First-principles data

r2SCAN+rVV10 gives the neutral F vacancy (site 1 of 3) in monoclinic AgFeKF6 in #5 (simulation box of 27 atoms) a total spin moment per cell of 13 μB and a largest local spin magnetic moment μ_spin of 4.082 μB. HISS gives Mn substituting for Rh in triclinic Rh2CrSe4 in #2 (substitution level 1/8) a total spin moment per cell of 5.4 μB and a largest local spin magnetic moment μ_spin of 4.484 μB. optB86b-vdW gives the neutral Fr vacancy (8-fold site) in orthorhombic Fr2AsP2 in #69 (simulation box of 30 atoms) (remark: doubtful) a total spin moment per cell of 0.495 μB and a largest local spin magnetic moment μ_spin of 0.023 μB. r2SCAN+D3(BJ) predicts that Ti substituting for Bi in AgP2BiS6 in P-1 (1 in 4) has a total spin moment per cell of 1 μB and a largest local spin magnetic moment μ_spin of 0.857 μB. TASK gives Cu substituting for Al in α-Al2O3 in #167 (substitution level 1/16) a total spin moment per cell of 2 μB and a largest local spin magnetic moment μ_spin of 0.979 μB. r2SCAN+rVV10 gives Na substituting for Li (6-fold site) in rhombohedral CoMgLi2F6 in #146 (substitution level 1/8) a total spin moment per cell of 12 μB and a largest local spin magnetic moment μ_spin of 2.692 μB. BEEF-vdW predicts that As substituting for Se (site 2 of 5) in trigonal ordered ZrSnS1.5Se2.5 in #156 (substitution level 1/20) (remark: doubtful: the moment doesn't fit the electron count, so bands are partly filled on this k-mesh) has a total spin moment per cell of 0.556 μB and a largest local spin magnetic moment μ_spin of 0.105 μB. LDA gives As substituting for S (site 4 of 6) in Sn2S3Se in P3m1 (1 in 18) a total spin moment per cell of 0.999 μB and a largest local spin magnetic moment μ_spin of 0.499 μB.